A Zn atom (bonded to 4 O at 1.91 to 2.03 Å) in amorphous InGaZnO4 (cooled at 270 K/ps) (defect-free, quenched sample 2) was studied in LAK on r²SCAN geometries (remark: such values missed their lab check; a learned potential made the glass), where its ⁶⁷Zn quadrupole coupling constant (C_Q) equals 16.7 MHz.